Simulation summary

* tetragonal Ni₁₂AlSi₃ in P4/mmm, No. 123, Pt substitutional on Ni (PtNi) (site 3 of 5), with 8.33% platinum: TASK electronic density of states near the Fermi level (within about 0.4 eV) 0.755 states/eV per atom
* trigonal Y₃CuGa₂Al₃ in P31m, No. 157: DFT (r2SCAN) electronic density of states near the Fermi level (within about 0.4 eV) 0.380 states/eV per atom